Computed values

## OH-terminated amorphous TiO2 (4.1 OH nm⁻²), acetylacetone (enol) adsorbed, 1.46 nm² periodic slab, gas held at 10 Pa
transition-state theory on rev-vdW-DF2//r2SCAN+rVV10 results
remark: not checked against measurements; one patch of a glass that a learned potential made
log10 of the equilibrium fractional coverage by the intact molecule, ignoring reactions (250 °C): -5.7

## OH-terminated amorphous Al2O3 (7.2 OH nm⁻²), tricarbonyl(trimethylenemethane)ruthenium adsorbed on a full inhibitor layer of ethanol (bound by EtOH + OH* → C2H5O* + H2O; 5.4 per nm²), 1.11 nm² periodic slab, gas held at 10 Pa
transition-state theory on ωB97M-V//r2SCAN+rVV10 results
remark: not checked against measurements; one patch of a glass that a learned potential made; the slab has a lower form; with estimated vibrations
log10 of the equilibrium fractional coverage by the intact molecule, ignoring reactions (250 °C): -8.2

## OH-terminated amorphous SiO2 (4.1 OH nm⁻²), trichloro(cyclopentadienyl)hafnium adsorbed on a full inhibitor layer of bis(dimethylamino)dimethylsilane (bound by SiMe2(NMe2)2 + H* → SiC4H12N* + C2H7N; 2.1 per nm²), 1.45 nm² periodic slab, gas held at 10 Pa
transition-state theory on rev-vdW-DF2//r2SCAN+rVV10 results
remark: not checked against measurements; one patch of a glass that a learned potential made; the slab has a lower form; with estimated vibrations
log10 of the equilibrium fractional coverage by the intact molecule, ignoring reactions (250 °C): -7.9

## bare Cu(111), trimethylaluminium adsorbed, 0.88 nm² cell, gas at 10 Pa
transition-state theory on rev-vdW-DF2//r2SCAN+rVV10 results
remark: this method missed its lab check on desorption
log10 of the equilibrium fractional coverage by the intact molecule, ignoring reactions (250 °C): -6.3